C vacancy with N in place of Si beside it near the interface of SiO2 on the polar faces of 4H-SiC, 3.8 Å from the SiO2/4H-SiC(0001) Si-face interface (interface 1), on the 4H-SiC side | r2SCAN (remark: one site in one model; the defect moves or rebonds away from this site; includes a wider rearrangement of the stack; the same calculation in HSE06 missed its lab check) | Fermi level above the 4H-SiC VBM at which charge states -1 and -2 have equal formation energy 1.75 eV | Fermi level above the 4H-SiC VBM at which charge states -2 and -3 have equal formation energy 2.40 eV
a C dangling bond (backed by three Si) near the interface of Al2O3 on 4H-SiC(0001), 1.1 Å into the 4H-SiC from interface 2, the C face, (000-1), of 4H-SiC against Al2O3 | HSE06 (remark: one site in one model; this method failed its lab check) | Fermi level above the 4H-SiC VBM at which charge states 0 and -1 have equal formation energy 1.27 eV | 0/-1 transition level below the CBM of 4H-SiC 1.87 eV | thermodynamic transition level ε(0/-1) relative to the valence band maximum of amorphous Al2O3 3.74 eV | depth of the (0/-1) defect level below the conduction band edge of amorphous Al2O3 1.70 eV